Computed values

| crystal | case | method | remark | result |
|---|---|---|---|---|
| aniline adsorbed on zinc-blende ZnS(110), with one H2S for each top Zn, a third of them split into SH and H | intact molecule, surface coverage 0.82 nm^-2 | r²SCAN+rVV10 | at best metastable, as a reacted form is lower in r2SCAN+rVV10 | shortest N-H···S hydrogen bond length, from adsorbate H to acceptor S 2.66 Å; largest C-N bond length change upon adsorption -0.012 Å |
| dicobalt hexacarbonyl tert-butylacetylene adsorbed on hydroxylated rutile SnO2(110), with 4.7 terminal OH and 4.7 bridging OH per nm² | coverage 0.78 per nm², intact | r²SCAN+rVV10 | - | shortest donor-H-to-acceptor distance in O-H···O hydrogen bonds from the surface 2.28 Å |